Relaxed structures from a DFT study of the reaction O-H* + WF6 → O-WF5* + HF (first ligand exchange) on β-Si3N4(0001) with 6.0 OH and 6.0 NH per nm²

They can include metastable forms, forms that only their symmetry keeps from distorting, and reference structures, such as a clean host or a free molecule. Many lattices were held, and may come from another functional. Learned potentials proposed many of the starting structures, and made any amorphous part.

A slab (6 F, 36 H, 60 N, 9 O, 45 Si and 1 W atoms), relaxed in r2SCAN+rVV10 with the first 60 atoms held:
157
Lattice="13.1581 0 0 -6.5791 11.3953 0 0 0 25" pbc="T T F"
H 10.907 0.976 6
H 6.859 1.361 6
H 1.971 1.461 6
H 4.328 4.775 6
H 0.28 5.159 6
H 8.55 5.26 6
H -2.251 8.573 6
H 6.859 8.958 6
H 1.971 9.058 6
H 4.546 1.866 6.36
H -0.657 2.727 6.36
H 9.269 3.005 6.359
H -2.033 5.664 6.36
H 5.922 6.525 6.36
H 2.689 6.803 6.359
H 4.546 9.463 6.36
H -0.657 10.323 6.36
H -3.89 10.602 6.359
N 8.772 0 7.197
Si 10.487 0.212 7.197
Si 7.731 1.379 7.197
Si 1.52 2.207 7.197
N -0.203 2.392 7.197
N 4.609 2.426 7.197
N 8.752 2.779 7.197
N 2.193 3.798 7.197
Si 3.908 4.011 7.197
Si 1.152 5.177 7.197
Si 8.099 6.006 7.197
N -1.97 6.225 7.197
N 6.376 6.191 7.197
N 2.173 6.577 7.197
N -4.386 7.597 7.197
Si -2.672 7.809 7.197
Si 7.731 8.975 7.197
Si 1.52 9.804 7.197
N -0.203 9.989 7.197
N 4.609 10.023 7.197
N -4.406 10.375 7.197
N 4.386 0 8.649
N 10.985 1.02 8.649
N 1.97 1.372 8.649
N 6.783 1.406 8.649
Si 5.059 1.591 8.649
Si -1.152 2.42 8.649
Si 9.251 3.586 8.649
N -2.193 3.799 8.649
N 4.406 4.818 8.649
N 0.203 5.205 8.649
N 8.549 5.171 8.649
Si -1.52 5.389 8.649
Si 5.427 6.218 8.649
Si 2.672 7.384 8.649
N 4.386 7.597 8.649
N -2.173 8.617 8.649
N 1.97 8.969 8.649
N 6.782 9.003 8.649
Si 5.059 9.188 8.649
Si -1.152 10.017 8.649
Si -3.908 11.183 8.649
Si 10.493 0.196 10.093
Si 7.734 1.372 10.097
Si 1.507 2.21 10.097
N -0.222 2.397 10.098
N 4.618 2.416 10.098
N 8.767 2.78 10.105
N 2.188 3.798 10.106
Si 3.907 4.002 10.1
Si 1.163 5.19 10.097
Si 8.079 6.011 10.093
N -1.968 6.208 10.102
N 6.358 6.188 10.1
N 2.184 6.591 10.097
N -4.386 7.595 10.119
Si -2.666 7.801 10.103
Si 7.74 8.991 10.099
Si 1.509 9.801 10.094
N -0.216 9.995 10.1
N 4.622 10.011 10.102
N -4.391 10.387 10.096
N 2.195 11.392 10.107
N 10.973 1.016 11.543
N 1.942 1.377 11.543
N 6.794 1.403 11.548
Si 9.27 3.625 11.518
N 4.379 4.813 11.543
N 0.22 5.23 11.547
N 8.535 5.169 11.546
N 1.977 8.979 11.534
N 6.801 9.029 11.546
N 4.383 0.004 11.647
Si 5.065 1.596 11.569
Si -1.149 2.403 11.565
Si -1.492 5.397 11.568
Si 5.409 6.194 11.567
Si 2.674 7.4 11.561
N -2.167 8.603 11.559
Si 5.084 9.179 11.565
Si -1.158 10.014 11.566
Si -3.913 11.207 11.559
N -2.188 3.797 11.676
N 4.39 7.597 11.656
N 4.59 2.484 12.941
N 6.428 6.194 12.929
N -0.135 10.02 12.931
Si 10.485 0.214 13.003
Si 7.655 1.25 13.03
Si 1.555 2.22 13.018
N -0.158 2.415 12.966
N 8.715 2.744 13.019
Si 3.895 4.031 13.026
Si 1.158 5.161 13.014
Si 8.106 6.039 12.995
N -2.015 6.252 12.968
N 2.175 6.542 12.969
Si -2.691 7.827 13.01
Si 7.722 8.963 13.017
Si 1.546 9.799 13.001
N 4.593 10.05 12.971
N -4.405 10.335 12.956
N 2.189 3.805 13.113
N -4.387 7.606 13.113
N 2.212 11.388 13.092
H 9.532 2.54 13.62
H -0.462 3.126 13.634
H 8.24 3.472 13.583
H -2.451 5.622 13.641
H 2.934 6.472 13.649
H -3.646 10.285 13.634
H 4.158 9.431 13.657
H 4.482 1.906 13.769
H 6.009 6.595 13.764
H -0.623 10.11 13.818
O 8.648 5.131 14.241
H 1.83 0.457 14.283
O 10.873 1.137 14.291
O 2.044 1.4 14.335
H 11.795 1.443 14.274
O 4.301 4.901 14.337
O 0.179 5.112 14.32
H -0.509 5.794 14.3
H 1.85 8.071 14.316
O -2.212 8.708 14.315
O 6.794 8.943 14.349
O 2.072 9.015 14.327
H 6.085 9.601 14.332
O 6.764 1.324 14.367
H 5.171 4.729 14.74
H 6.675 2.187 14.817
H -2.644 8.434 15.136
F 6.73 3.879 15.252
F 8.956 3.284 15.816
F 6.799 6.21 15.816
W 8.191 4.975 16.137
F 9.104 6.632 16.11
F 9.471 4.839 17.48
F 7.099 4.551 17.563

A slab (5 F, 35 H, 60 N, 9 O, 45 Si and 1 W atoms), relaxed in r2SCAN+rVV10 with the first 60 atoms held:
155
Lattice="13.1581 0 0 -6.5791 11.3953 0 0 0 25" pbc="T T F"
H 10.907 0.976 6
H 6.859 1.361 6
H 1.971 1.461 6
H 4.328 4.775 6
H 0.28 5.159 6
H 8.55 5.26 6
H -2.251 8.573 6
H 6.859 8.958 6
H 1.971 9.058 6
H 4.546 1.866 6.36
H -0.657 2.727 6.36
H 9.269 3.005 6.359
H -2.033 5.664 6.36
H 5.922 6.525 6.36
H 2.689 6.803 6.359
H 4.546 9.463 6.36
H -0.657 10.323 6.36
H -3.89 10.602 6.359
N 8.772 0 7.197
Si 10.487 0.212 7.197
Si 7.731 1.379 7.197
Si 1.52 2.207 7.197
N -0.203 2.392 7.197
N 4.609 2.426 7.197
N 8.752 2.779 7.197
N 2.193 3.798 7.197
Si 3.908 4.011 7.197
Si 1.152 5.177 7.197
Si 8.099 6.006 7.197
N -1.97 6.225 7.197
N 6.376 6.191 7.197
N 2.173 6.577 7.197
N -4.386 7.597 7.197
Si -2.672 7.809 7.197
Si 7.731 8.975 7.197
Si 1.52 9.804 7.197
N -0.203 9.989 7.197
N 4.609 10.023 7.197
N -4.406 10.375 7.197
N 4.386 0 8.649
N 10.985 1.02 8.649
N 1.97 1.372 8.649
N 6.783 1.406 8.649
Si 5.059 1.591 8.649
Si -1.152 2.42 8.649
Si 9.251 3.586 8.649
N -2.193 3.799 8.649
N 4.406 4.818 8.649
N 0.203 5.205 8.649
N 8.549 5.171 8.649
Si -1.52 5.389 8.649
Si 5.427 6.218 8.649
Si 2.672 7.384 8.649
N 4.386 7.597 8.649
N -2.173 8.617 8.649
N 1.97 8.969 8.649
N 6.782 9.003 8.649
Si 5.059 9.188 8.649
Si -1.152 10.017 8.649
Si -3.908 11.183 8.649
N 8.776 0 10.117
Si 10.496 0.199 10.098
Si 7.741 1.387 10.1
Si 1.508 2.209 10.101
N -0.22 2.397 10.1
N 4.617 2.417 10.099
N 8.766 2.79 10.101
N 2.189 3.799 10.115
Si 3.909 4.002 10.095
Si 1.16 5.19 10.097
Si 8.079 6.003 10.097
N -1.964 6.21 10.102
N 6.356 6.19 10.099
N 2.18 6.593 10.099
N 8.77 7.591 10.115
Si -2.672 7.795 10.087
Si 7.738 8.984 10.095
Si 1.51 9.806 10.095
N -0.216 9.986 10.094
N 4.619 10.008 10.098
N -4.394 10.385 10.103
N 10.998 0.999 11.548
N 4.378 4.824 11.535
N 8.519 5.17 11.548
N -2.188 8.613 11.536
N 1.965 8.981 11.541
N 6.792 8.985 11.537
N 4.393 0.005 11.638
N 1.963 1.384 11.555
N 6.804 1.406 11.553
Si 5.081 1.594 11.564
Si -1.159 2.408 11.566
Si 9.242 3.6 11.567
N 0.219 5.227 11.551
Si -1.498 5.391 11.568
Si 5.405 6.206 11.559
Si 2.663 7.404 11.563
Si 5.079 9.18 11.559
Si -1.161 10.013 11.553
Si -3.906 11.199 11.569
N -2.193 3.803 11.677
N 4.381 7.599 11.664
N 4.61 2.494 12.928
N -0.152 9.98 12.926
N -4.426 10.324 12.938
Si 10.481 0.219 13.013
Si 7.73 1.341 13.01
Si 1.558 2.221 13.01
N -0.151 2.42 12.965
N 8.75 2.724 12.971
Si 3.899 4.028 13.005
Si 1.153 5.164 13.014
Si 8.1 6.002 13.013
N 6.4 6.202 12.968
N -2.01 6.273 12.967
N 2.159 6.547 12.972
Si -2.73 7.821 12.953
Si 7.718 8.967 13.008
Si 1.538 9.806 13.007
N 4.583 10.043 12.966
N 2.198 3.809 13.137
N 8.75 7.591 13.132
N 2.206 11.388 13.147
H 9.528 2.63 13.627
H -0.46 3.136 13.625
H -2.451 5.651 13.648
H 2.92 6.476 13.648
H 6.091 6.908 13.638
H 4.125 9.421 13.634
H -0.57 10.44 13.727
H 4.848 2.04 13.804
H -4.215 10.791 13.817
H 11.861 1.394 14.235
H 8.442 4.233 14.248
O 10.939 1.092 14.317
O 2.023 1.336 14.316
O 6.721 1.345 14.311
O 4.335 4.875 14.333
O 0.191 5.085 14.335
H 5.264 5.155 14.291
O 8.638 5.183 14.318
H 1.803 8.078 14.339
O -2.234 8.651 14.321
O 6.763 8.925 14.33
O 2.059 9.012 14.337
H 6.053 9.586 14.281
H -0.454 5.803 14.396
H 7.017 0.817 15.06
H 2.28 1.858 15.082
F -0.743 10.281 15.826
F -0.527 7.674 16.035
W -1.945 8.874 16.11
F -3.288 10.144 16.232
F -3.127 7.521 16.514
F -1.628 9.037 17.932

A slab (5 F, 35 H, 60 N, 9 O, 45 Si and 1 W atoms), relaxed in r2SCAN+rVV10 with the first 60 atoms held:
155
Lattice="13.1581 0 0 -6.5791 11.3953 0 0 0 25" pbc="T T F"
H 10.907 0.976 6
H 6.859 1.361 6
H 1.971 1.461 6
H 4.328 4.775 6
H 0.28 5.159 6
H 8.55 5.26 6
H -2.251 8.573 6
H 6.859 8.958 6
H 1.971 9.058 6
H 4.546 1.866 6.36
H -0.657 2.727 6.36
H 9.269 3.005 6.359
H -2.033 5.664 6.36
H 5.922 6.525 6.36
H 2.689 6.803 6.359
H 4.546 9.463 6.36
H -0.657 10.323 6.36
H -3.89 10.602 6.359
N 8.772 0 7.197
Si 10.487 0.212 7.197
Si 7.731 1.379 7.197
Si 1.52 2.207 7.197
N -0.203 2.392 7.197
N 4.609 2.426 7.197
N 8.752 2.779 7.197
N 2.193 3.798 7.197
Si 3.908 4.011 7.197
Si 1.152 5.177 7.197
Si 8.099 6.006 7.197
N -1.97 6.225 7.197
N 6.376 6.191 7.197
N 2.173 6.577 7.197
N -4.386 7.597 7.197
Si -2.672 7.809 7.197
Si 7.731 8.975 7.197
Si 1.52 9.804 7.197
N -0.203 9.989 7.197
N 4.609 10.023 7.197
N -4.406 10.375 7.197
N 4.386 0 8.649
N 10.985 1.02 8.649
N 1.97 1.372 8.649
N 6.783 1.406 8.649
Si 5.059 1.591 8.649
Si -1.152 2.42 8.649
Si 9.251 3.586 8.649
N -2.193 3.799 8.649
N 4.406 4.818 8.649
N 0.203 5.205 8.649
N 8.549 5.171 8.649
Si -1.52 5.389 8.649
Si 5.427 6.218 8.649
Si 2.672 7.384 8.649
N 4.386 7.597 8.649
N -2.173 8.617 8.649
N 1.97 8.969 8.649
N 6.782 9.003 8.649
Si 5.059 9.188 8.649
Si -1.152 10.017 8.649
Si -3.908 11.183 8.649
N 8.777 0 10.118
Si 10.496 0.199 10.098
Si 7.742 1.387 10.099
Si 1.508 2.209 10.101
N -0.22 2.397 10.101
N 4.617 2.416 10.1
N 8.767 2.79 10.101
N 2.189 3.799 10.115
Si 3.909 4.002 10.095
Si 1.16 5.189 10.098
Si 8.079 6.003 10.098
N -1.963 6.21 10.103
N 6.356 6.19 10.1
N 2.18 6.593 10.099
N 8.77 7.591 10.115
Si -2.672 7.794 10.086
Si 7.738 8.984 10.095
Si 1.51 9.807 10.095
N -0.216 9.986 10.093
N 4.619 10.008 10.099
N -4.395 10.385 10.103
N 10.999 0.999 11.549
N 4.378 4.823 11.535
N 8.519 5.169 11.549
N -2.189 8.615 11.532
N 1.965 8.981 11.541
N 6.792 8.984 11.537
N 4.393 0.005 11.638
N 1.963 1.384 11.555
N 6.805 1.406 11.553
Si 5.082 1.594 11.564
Si -1.158 2.409 11.567
Si 9.243 3.6 11.568
N 0.22 5.225 11.553
Si -1.497 5.394 11.571
Si 5.405 6.205 11.559
Si 2.662 7.403 11.563
Si 5.079 9.179 11.559
Si -1.161 10.013 11.551
Si -3.906 11.199 11.568
N -2.192 3.805 11.679
N 4.381 7.598 11.664
N 4.611 2.493 12.929
Si -2.732 7.825 12.949
N -0.152 9.981 12.924
N -4.428 10.324 12.936
Si 10.482 0.218 13.013
Si 7.731 1.341 13.01
Si 1.559 2.221 13.011
N -0.15 2.42 12.966
N 8.751 2.724 12.972
Si 3.9 4.027 13.005
Si 1.154 5.164 13.016
Si 8.101 6.001 13.014
N 6.4 6.201 12.968
N -2.007 6.281 12.965
N 2.16 6.547 12.973
Si 7.718 8.966 13.009
Si 1.538 9.807 13.006
N 4.583 10.042 12.967
N 2.199 3.808 13.136
N 8.749 7.59 13.131
N 2.207 11.388 13.146
H 9.527 2.631 13.629
H -0.461 3.134 13.628
H 2.922 6.475 13.649
H 6.092 6.91 13.636
H 4.122 9.42 13.633
H -2.419 5.662 13.664
H -0.567 10.454 13.719
H 4.847 2.038 13.804
H -4.211 10.787 13.815
H 11.861 1.393 14.235
H 8.44 4.232 14.248
O 10.94 1.09 14.318
O 2.024 1.332 14.315
O 6.721 1.338 14.311
O 4.337 4.874 14.333
O 0.203 5.08 14.345
H 5.264 5.159 14.286
O 8.635 5.182 14.32
H 1.803 8.077 14.333
O -2.249 8.671 14.313
O 6.765 8.925 14.332
O 2.06 9.012 14.335
H 6.052 9.583 14.282
H -0.388 5.831 14.481
H 7.025 0.815 15.06
H 2.29 1.844 15.084
F -0.661 10.205 15.825
F -0.605 7.575 16
W -1.943 8.87 16.101
F -3.203 10.219 16.248
F -3.209 7.596 16.506
F -1.591 8.988 17.919

A slab (5 F, 35 H, 60 N, 9 O, 45 Si and 1 W atoms), relaxed in r2SCAN+rVV10 with the first 60 atoms held:
155
Lattice="13.1581 0 0 -6.5791 11.3953 0 0 0 25" pbc="T T F"
H 10.907 0.976 6
H 6.859 1.361 6
H 1.971 1.461 6
H 4.328 4.775 6
H 0.28 5.159 6
H 8.55 5.26 6
H -2.251 8.573 6
H 6.859 8.958 6
H 1.971 9.058 6
H 4.546 1.866 6.36
H -0.657 2.727 6.36
H 9.269 3.005 6.359
H -2.033 5.664 6.36
H 5.922 6.525 6.36
H 2.689 6.803 6.359
H 4.546 9.463 6.36
H -0.657 10.323 6.36
H -3.89 10.602 6.359
N 8.772 0 7.197
Si 10.487 0.212 7.197
Si 7.731 1.379 7.197
Si 1.52 2.207 7.197
N -0.203 2.392 7.197
N 4.609 2.426 7.197
N 8.752 2.779 7.197
N 2.193 3.798 7.197
Si 3.908 4.011 7.197
Si 1.152 5.177 7.197
Si 8.099 6.006 7.197
N -1.97 6.225 7.197
N 6.376 6.191 7.197
N 2.173 6.577 7.197
N -4.386 7.597 7.197
Si -2.672 7.809 7.197
Si 7.731 8.975 7.197
Si 1.52 9.804 7.197
N -0.203 9.989 7.197
N 4.609 10.023 7.197
N -4.406 10.375 7.197
N 4.386 0 8.649
N 10.985 1.02 8.649
N 1.97 1.372 8.649
N 6.783 1.406 8.649
Si 5.059 1.591 8.649
Si -1.152 2.42 8.649
Si 9.251 3.586 8.649
N -2.193 3.799 8.649
N 4.406 4.818 8.649
N 0.203 5.205 8.649
N 8.549 5.171 8.649
Si -1.52 5.389 8.649
Si 5.427 6.218 8.649
Si 2.672 7.384 8.649
N 4.386 7.597 8.649
N -2.173 8.617 8.649
N 1.97 8.969 8.649
N 6.782 9.003 8.649
Si 5.059 9.188 8.649
Si -1.152 10.017 8.649
Si -3.908 11.183 8.649
N 8.772 0.001 10.116
Si 10.492 0.199 10.098
Si 7.739 1.39 10.1
Si 1.506 2.211 10.097
N -0.22 2.399 10.1
N 4.614 2.407 10.1
N 8.767 2.791 10.098
N 2.194 3.799 10.114
Si 3.914 3.995 10.097
Si 1.163 5.19 10.097
Si 8.081 6.004 10.098
N -1.964 6.209 10.102
N 6.357 6.194 10.1
N 2.186 6.591 10.1
N 8.77 7.594 10.118
Si -2.671 7.795 10.089
Si 7.738 8.986 10.096
Si 1.507 9.806 10.099
N -0.222 9.989 10.1
N 4.615 10.006 10.098
N -4.395 10.386 10.099
N 10.998 0.993 11.548
N 1.945 1.379 11.548
N 6.799 1.427 11.549
N 4.416 4.791 11.546
N 0.221 5.225 11.548
N 8.521 5.169 11.548
N -2.18 8.604 11.543
N 1.958 8.979 11.544
N 6.794 9.013 11.543
Si 5.08 1.586 11.567
Si -1.163 2.402 11.565
Si 9.245 3.598 11.565
Si -1.495 5.383 11.562
Si 5.41 6.201 11.563
Si 2.662 7.405 11.565
Si 5.073 9.182 11.562
Si -1.158 10.008 11.568
Si -3.916 11.204 11.56
N 4.383 -0.001 11.662
N -2.191 3.799 11.666
N 4.384 7.594 11.663
N -0.155 9.991 12.944
N -4.423 10.325 12.946
Si 10.47 0.22 13.016
Si 7.727 1.349 13.021
Si 1.539 2.217 13.014
N -0.166 2.411 12.973
N 4.567 2.446 12.967
N 8.759 2.726 12.966
Si 3.889 4.019 13.013
Si 1.155 5.157 13.013
Si 8.106 5.999 13.016
N 6.407 6.208 12.971
N -2.009 6.251 12.967
N 2.17 6.534 12.967
Si -2.715 7.8 12.958
Si 7.719 8.955 13.008
Si 1.535 9.811 13.016
N 4.574 10.039 12.971
N 2.193 3.798 13.122
N 8.759 7.588 13.132
N 2.197 11.392 13.135
H 4.131 1.825 13.649
H 9.53 2.63 13.63
H -0.468 3.128 13.636
H -2.46 5.628 13.64
H 2.93 6.461 13.645
H 6.101 6.917 13.639
H 4.099 9.42 13.631
H -3.769 10.411 13.718
H -0.535 10.495 13.742
H 11.843 1.407 14.24
O 10.926 1.092 14.317
O 6.766 1.331 14.334
O 2.081 1.439 14.344
H 6.048 1.981 14.283
H 8.465 4.23 14.255
O 4.333 4.889 14.32
O 0.187 5.089 14.327
H 5.255 5.187 14.268
O 8.649 5.183 14.319
H 1.832 8.063 14.313
O -2.236 8.633 14.321
O 6.758 8.909 14.325
O 2.076 9.001 14.326
H 6.023 9.543 14.259
H -0.484 5.785 14.356
H 1.761 0.541 14.486
F -0.855 10.231 15.924
F -3.451 10.312 15.906
W -2.183 8.958 16.131
F -0.902 7.645 16.363
F -3.529 7.732 16.424
F -2.186 9.292 17.949

A slab (5 F, 35 H, 60 N, 9 O, 45 Si and 1 W atoms), relaxed in r2SCAN+rVV10 with the first 60 atoms held:
155
Lattice="13.1581 0 0 -6.5791 11.3953 0 0 0 25" pbc="T T F"
H 10.907 0.976 6
H 6.859 1.361 6
H 1.971 1.461 6
H 4.328 4.775 6
H 0.28 5.159 6
H 8.55 5.26 6
H -2.251 8.573 6
H 6.859 8.958 6
H 1.971 9.058 6
H 4.546 1.866 6.36
H -0.657 2.727 6.36
H 9.268 3.005 6.359
H -2.033 5.664 6.36
H 5.922 6.525 6.36
H 2.69 6.803 6.359
H 4.546 9.463 6.36
H -0.657 10.323 6.36
H -3.89 10.602 6.359
N 8.772 0 7.197
Si 10.487 0.212 7.197
Si 7.731 1.378 7.197
Si 1.52 2.207 7.197
N -0.203 2.392 7.197
N 4.609 2.426 7.197
N 8.752 2.779 7.197
N 2.193 3.798 7.197
Si 3.908 4.011 7.197
Si 1.152 5.177 7.197
Si 8.099 6.006 7.197
N -1.97 6.225 7.197
N 6.376 6.19 7.197
N 2.173 6.577 7.197
N -4.386 7.597 7.197
Si -2.672 7.809 7.197
Si 7.731 8.975 7.197
Si 1.52 9.804 7.197
N -0.203 9.989 7.197
N 4.609 10.023 7.197
N -4.406 10.375 7.197
N 4.386 0 8.649
N 10.985 1.02 8.649
N 1.97 1.372 8.649
N 6.782 1.406 8.649
Si 5.059 1.591 8.649
Si -1.152 2.42 8.649
Si 9.251 3.586 8.649
N -2.193 3.798 8.649
N 4.406 4.818 8.649
N 0.203 5.205 8.649
N 8.549 5.171 8.649
Si -1.52 5.39 8.649
Si 5.427 6.218 8.649
Si 2.672 7.384 8.649
N 4.386 7.597 8.649
N -2.173 8.617 8.649
N 1.97 8.969 8.649
N 6.782 9.003 8.649
Si 5.059 9.188 8.649
Si -1.152 10.017 8.649
Si -3.908 11.183 8.649
N 8.772 0.002 10.114
Si 10.492 0.199 10.097
Si 7.74 1.392 10.099
Si 1.505 2.21 10.096
N -0.22 2.398 10.099
N 4.614 2.406 10.101
N 8.767 2.792 10.1
N 2.195 3.797 10.111
Si 3.914 3.994 10.097
Si 1.164 5.187 10.097
Si 8.079 6.004 10.099
N -1.961 6.211 10.103
N 6.356 6.196 10.101
N 2.184 6.591 10.102
N 8.769 7.594 10.121
Si -2.671 7.795 10.089
Si 7.737 8.986 10.096
Si 1.508 9.807 10.098
N -0.221 9.988 10.1
N 4.614 10.006 10.099
N -4.394 10.385 10.098
N 10.999 0.995 11.546
N 1.943 1.373 11.545
N 6.8 1.427 11.548
N 4.416 4.792 11.546
N 0.223 5.209 11.547
N 8.52 5.172 11.549
N -2.187 8.61 11.542
N 1.959 8.982 11.546
N 6.793 9.02 11.546
Si 5.082 1.587 11.567
Si -1.163 2.406 11.563
Si 9.246 3.602 11.566
Si -1.491 5.385 11.565
Si 5.409 6.202 11.564
Si 2.655 7.404 11.571
Si 5.07 9.182 11.563
Si -1.156 10.006 11.566
Si -3.913 11.202 11.558
N -2.191 3.802 11.666
N 4.38 7.594 11.668
N -2.194 11.394 11.666
N -0.156 9.987 12.947
Si 10.47 0.224 13.013
Si 7.728 1.352 13.019
Si 1.538 2.216 13.009
N -0.165 2.412 12.969
N 4.574 2.447 12.968
N 8.756 2.731 12.967
Si 3.891 4.02 13.012
Si 1.153 5.149 13.015
Si 8.108 5.999 13.02
N 6.408 6.212 12.968
N -1.998 6.265 12.956
N 2.149 6.537 12.969
Si -2.717 7.797 12.953
Si 7.717 8.954 13.011
Si 1.537 9.815 13.014
N 4.573 10.042 12.972
N -4.413 10.325 12.956
N 8.777 0.001 13.127
N 2.197 3.79 13.114
N 8.758 7.591 13.139
H 4.128 1.827 13.645
H 9.524 2.64 13.635
H -0.475 3.118 13.64
H 6.098 6.914 13.641
H 4.098 9.423 13.632
H -2.335 5.65 13.695
H 2.884 6.507 13.675
H -3.691 10.331 13.672
H -0.528 10.527 13.725
H 11.843 1.4 14.249
H 6.014 9.549 14.248
H 1.781 0.476 14.334
O 10.925 1.092 14.319
O 6.765 1.325 14.331
O 2.062 1.402 14.327
H 6.047 1.975 14.276
H 8.448 4.232 14.265
O 4.332 4.885 14.323
O 0.201 5.037 14.336
H 5.255 5.182 14.274
O 8.632 5.185 14.329
O -2.243 8.643 14.322
O 6.753 8.919 14.325
O 2.092 9.033 14.336
H 1.736 8.142 14.449
H -0.23 5.849 14.627
F -0.215 7.593 15.6
F -0.761 10.137 15.934
W -1.74 8.578 16.089
F -2.641 6.975 16.296
F -3.213 9.545 16.626
F -1.186 8.409 17.845

A slab (5 F, 35 H, 60 N, 9 O, 45 Si and 1 W atoms), relaxed in r2SCAN+rVV10 with the first 60 atoms held:
155
Lattice="13.1581 0 0 -6.5791 11.3953 0 0 0 25" pbc="T T F"
H 10.907 0.976 6
H 6.859 1.361 6
H 1.971 1.461 6
H 4.328 4.775 6
H 0.28 5.159 6
H 8.55 5.26 6
H -2.251 8.573 6
H 6.859 8.958 6
H 1.971 9.058 6
H 4.546 1.866 6.36
H -0.657 2.727 6.36
H 9.268 3.005 6.359
H -2.033 5.664 6.36
H 5.922 6.525 6.36
H 2.69 6.803 6.359
H 4.546 9.463 6.36
H -0.657 10.323 6.36
H -3.89 10.602 6.359
N 8.772 0 7.197
Si 10.487 0.212 7.197
Si 7.731 1.378 7.197
Si 1.52 2.207 7.197
N -0.203 2.392 7.197
N 4.609 2.426 7.197
N 8.752 2.779 7.197
N 2.193 3.798 7.197
Si 3.908 4.011 7.197
Si 1.152 5.177 7.197
Si 8.099 6.006 7.197
N -1.97 6.225 7.197
N 6.376 6.19 7.197
N 2.173 6.577 7.197
N -4.386 7.597 7.197
Si -2.672 7.809 7.197
Si 7.731 8.975 7.197
Si 1.52 9.804 7.197
N -0.203 9.989 7.197
N 4.609 10.023 7.197
N -4.406 10.375 7.197
N 4.386 0 8.649
N 10.985 1.02 8.649
N 1.97 1.372 8.649
N 6.782 1.406 8.649
Si 5.059 1.591 8.649
Si -1.152 2.42 8.649
Si 9.251 3.586 8.649
N -2.193 3.798 8.649
N 4.406 4.818 8.649
N 0.203 5.205 8.649
N 8.549 5.171 8.649
Si -1.52 5.39 8.649
Si 5.427 6.218 8.649
Si 2.672 7.384 8.649
N 4.386 7.597 8.649
N -2.173 8.617 8.649
N 1.97 8.969 8.649
N 6.782 9.003 8.649
Si 5.059 9.188 8.649
Si -1.152 10.017 8.649
Si -3.908 11.183 8.649
N 8.772 0.001 10.116
Si 10.492 0.199 10.098
Si 7.739 1.39 10.099
Si 1.506 2.211 10.097
N -0.221 2.398 10.101
N 4.613 2.407 10.101
N 8.767 2.791 10.099
N 2.193 3.799 10.114
Si 3.914 3.995 10.097
Si 1.163 5.189 10.097
Si 8.081 6.004 10.098
N -1.965 6.209 10.102
N 6.357 6.193 10.101
N 2.186 6.59 10.1
N 8.77 7.594 10.119
Si -2.671 7.795 10.089
Si 7.737 8.986 10.096
Si 1.507 9.806 10.099
N -0.222 9.989 10.1
N 4.615 10.006 10.099
N -4.396 10.387 10.099
N 10.998 0.993 11.548
N 1.946 1.379 11.548
N 6.799 1.426 11.548
N 4.415 4.791 11.546
N 0.221 5.223 11.548
N 8.522 5.17 11.548
N -2.18 8.604 11.543
N 1.958 8.979 11.544
N 6.794 9.013 11.543
Si 5.081 1.586 11.567
Si -1.163 2.402 11.565
Si 9.245 3.598 11.565
Si -1.495 5.383 11.563
Si 5.41 6.2 11.564
Si 2.662 7.405 11.565
Si 5.073 9.182 11.563
Si -1.158 10.008 11.568
Si -3.916 11.203 11.56
N 4.383 0 11.664
N -2.191 3.799 11.668
N 4.384 7.594 11.664
N -0.156 9.991 12.944
N -4.424 10.325 12.946
Si 10.47 0.22 13.016
Si 7.726 1.349 13.021
Si 1.539 2.216 13.015
N -0.166 2.409 12.974
N 4.571 2.448 12.968
N 8.756 2.727 12.966
Si 3.889 4.02 13.013
Si 1.154 5.157 13.013
Si 8.106 5.999 13.016
N 6.407 6.206 12.971
N -2.008 6.252 12.968
N 2.168 6.535 12.967
Si -2.715 7.801 12.958
Si 7.718 8.954 13.009
Si 1.534 9.811 13.016
N 4.574 10.04 12.971
N 2.193 3.798 13.123
N 8.759 7.588 13.131
N 2.197 11.392 13.135
H 9.525 2.634 13.632
H -0.467 3.127 13.636
H -2.458 5.629 13.641
H 2.928 6.461 13.646
H 6.101 6.915 13.64
H 4.097 9.421 13.63
H 4.137 1.826 13.651
H -3.771 10.409 13.719
H -0.536 10.498 13.739
H 11.842 1.409 14.238
O 10.926 1.092 14.318
O 6.768 1.331 14.335
O 2.082 1.438 14.345
H 6.054 1.985 14.286
H 8.461 4.233 14.262
O 4.33 4.889 14.322
O 0.187 5.089 14.327
H 5.253 5.186 14.271
O 8.649 5.185 14.321
H 1.831 8.062 14.312
O -2.236 8.637 14.318
O 6.757 8.909 14.325
O 2.076 9 14.326
H 6.021 9.543 14.256
H -0.485 5.785 14.355
H 1.757 0.542 14.487
F -0.882 10.248 15.931
F -3.479 10.273 15.93
W -2.181 8.944 16.131
F -0.872 7.656 16.343
F -3.5 7.686 16.417
F -2.183 9.252 17.954
